DFT results

Q: What does HSE give for a neutral Si vacancy (site 1 of 8) in GeSi4C2 (Cm) (42-atom cell, from the pure elements) (remark: doubtful: it includes the strain energy of another functional's geometry)?
A: The energy of formation is -0.28 eV.

Q: What does LDA give for a neutral tin-on-chromium antisite defect (Sn_Cr) in chromium tin selenide (Cr₄SnSe₈) (F4̄3m) (26-atom cell, from the pure elements) (remark: doubtful: it includes the strain energy of another functional's geometry)?
A: The energy of formation is 0.27 eV.

Q: What does r²SCAN give for a neutral calcium-on-strontium antisite defect (Ca_Sr) in Sr-Ca-La-Ir compound SrCa₂LaIr (P4/mmm) (30-atom cell, from the pure elements)?
A: The energy of formation is 0.01 eV.

Task: estimate the GGA-PBEsol result for a neutral Cd vacancy (site 2 of 5) in Cd5ZnSTe5 (Pmm2) (24-atom cell, from the pure elements).
Answer: energy of formation 2.46 eV

Task: estimate the vdW-DF-C09 result for the neutral cobalt vacancy (V_Co) (site 2 of 3) in iron cobalt boride (Fe₅Co₃B₈) (Pm) (32-atom cell, from the pure elements) (remark: doubtful: it includes the strain energy of another functional's geometry).
Answer: energy of formation 2.10 eV

Q: What does rVV10 give for a neutral sulfur-on-selenium antisite defect (S_Se) (site 4 of 5) in Pt₅S₄Se₅Te (P3m1) (45-atom cell, from the pure elements)?
A: The energy of formation is -0.16 eV.

Task: estimate the GGA-PBEsol result for the neutral strontium vacancy (V_Sr) (12-fold site) in strontium palladium phosphide (Sr₂Pd₅P₂) (P4/mmm) (36-atom cell, from the pure elements).
Answer: energy of formation 3.31 eV

Task: estimate the SevenNet-l3i5 (machine-learned potential) result for a neutral Cu-on-In antisite (next to 6 Co) in CoCuIn2 (P6/mmm) (36-atom cell, from the pure elements).
Answer: energy of formation 1.87 eV

Task: estimate the WC result for the neutral antimony vacancy (V_Sb) (next to 4 Al) in In₃Al₅P₆Sb₂ (Cm) (48-atom cell, from the pure elements) (remark: doubtful: it includes the strain energy of another functional's geometry).
Answer: energy of formation 1.41 eV

Task: estimate the GGA-PBEsol result for the neutral ruthenium vacancy (Vac_Ru) in V-Ru-Co-Ga compound VRuCoGa (P4mm) (32-atom cell, from the pure elements).
Answer: energy of formation 1.66 eV

Task: estimate the optB86b-vdW result for the neutral sulfur vacancy (V_S) (next to 3 Ta) in TaSn₃S₂Se₆ (P3m1) (36-atom cell, from the pure elements) (remark: doubtful: it includes the strain energy of another functional's geometry).
Answer: energy of formation 2.87 eV

Task: estimate the PET-OMat-S (machine-learned potential) result for a neutral As-on-In antisite in InAlAsSb (P3m1) (36-atom cell, from the pure elements).
Answer: energy of formation 1.34 eV

Q: What does r²SCAN give for a neutral Si vacancy (7-fold site) in Ti2Si3 (P63/mmc) (40-atom cell, Si-rich)?
A: The energy of formation is 2.22 eV.

Q: What does GGA-PBEsol give for a neutral Ru-on-P antisite in Ru3P2 (P-3m1) (30-atom cell, P-rich)?
A: The energy of formation is 4.86 eV.

Task: estimate the HSE result for a neutral scandium self-interstitial (Scᵢ) in scandium aluminum germanide (ScAlGe) (P4/nmm) (24-atom cell, from the pure elements) (remark: doubtful: it includes the strain energy of another functional's geometry).
Answer: energy of formation 4.96 eV

Q: What does r²SCAN give for a neutral C vacancy (site 1 of 4) in Ti5V3C4 (Cm) (36-atom cell, from the pure elements)?
A: The energy of formation is 2.87 eV.

Task: estimate the PET-OMAD-S (machine-learned potential) result for the neutral aluminum vacancy (V_Al) in yttrium aluminum germanide (YAlGe) (I4/mmm) (30-atom cell, from the pure elements).
Answer: energy of formation 0.86 eV

Task: estimate the BLYP result for a neutral sulfur-on-vanadium antisite defect (S_V) in vanadium tin sulfide (VSnS₄) (P2₁/c) (24-atom cell, from the pure elements) (remark: doubtful: it includes the strain energy of another functional's geometry).
Answer: energy of formation 4.77 eV

Task: estimate the HSE result for a neutral copper self-interstitial (Cuᵢ) in calcium lanthanum copper telluride (CaLaCuTe₃) (Cmcm) (36-atom cell, from the pure elements) (remark: doubtful: it includes the strain energy of another functional's geometry).
Answer: energy of formation 1.09 eV

Q: What does GGA-PBEsol give for a neutral calcium-on-silver antisite defect (Ca_Ag) (next to 5 Ag, 3 Ca and 4 Zn) in Ca-Ag-Zn compound Ca₂Ag₅Zn₅ (Pmmm) (24-atom cell, from the pure elements)?
A: The energy of formation is 0.85 eV.

Task: estimate the SG4 result for a neutral Ne interstitial in Ba3Ca (P4/mmm) (32-atom cell, Ca-rich) (remark: doubtful: it includes the strain energy of another functional's geometry).
Answer: energy of formation 0.99 eV

Q: What does GGA-PBEsol give for a neutral Ba vacancy in BaZnGa2Al (I-4m2) (25-atom cell, from the pure elements)?
A: The energy of formation is 3.43 eV.

Q: What does MACE-MPA-0+D3(BJ) (machine-learned potential) give for a neutral selenium self-interstitial (Seᵢ) in Cd₅Hg₃S₄Se₄ (R3m) (48-atom cell, from the pure elements)?
A: The energy of formation is 1.04 eV.

Q: What does r²SCAN+D3(BJ) give for the neutral selenium vacancy (V_Se) (site 2 of 3) in ordered GaSe₀.₇₅S₀.₂₅ (Pmn2₁) (32-atom cell, from the pure elements)?
A: The energy of formation is 3.20 eV.

Task: estimate the r²SCAN+SOC result for a neutral Ga vacancy (6-fold site) in SrZn3Ga9 (P-1) (26-atom cell, from the pure elements) (remark: doubtful: it includes the strain energy of another functional's geometry).
Answer: energy of formation 0.14 eV

Task: estimate the LDA result for the neutral selenium vacancy (V_Se) (site 1 of 9) in Ta₂Sn₃SSe₉ (P1) (30-atom cell, from the pure elements) (remark: doubtful: it includes the strain energy of another functional's geometry).
Answer: energy of formation 2.07 eV

Q: What does r²SCAN+D3(BJ) give for the neutral lithium vacancy (V_Li) in Li₂ZnGeO₄ (Pmn2₁) (32-atom cell, from the pure elements)?
A: The energy of formation is 5.96 eV.

Q: What does GGA-PBEsol give for the neutral zinc vacancy (V_Zn) (site 2 of 5) in CdZn₅S₅Se (Cm) (36-atom cell, from the pure elements)?
A: The energy of formation is 3.84 eV.

Task: estimate the GGA-PBEsol result for a neutral Cd interstitial in Cd4ZnS4Te (Imm2) (30-atom cell, from the pure elements).
Answer: energy of formation 2.24 eV

Task: estimate the GGA-PBEsol result for the neutral silicon vacancy (Vac_Si) (next to 6 Si, 2 Ti, 2 V and 2 Zr) in zirconium titanium vanadium silicide (ZrTiV₂Si₈) (P1) (36-atom cell, from the pure elements).
Answer: energy of formation 0.56 eV

Task: estimate the r²SCAN result for a neutral As interstitial in In2Al2AsSb3 (P1) (32-atom cell, from the pure elements).
Answer: energy of formation 1.86 eV

Q: What does HSE06+D3(BJ) give for a neutral sulfur-on-tantalum antisite defect (S_Ta) (site 1 of 2) in tantalum molybdenum vanadium sulfide (Ta₂MoVS₈) (Pmm2) (24-atom cell, from the pure elements) (remark: doubtful: it includes the strain energy of another functional's geometry)?
A: The energy of formation is 6.18 eV.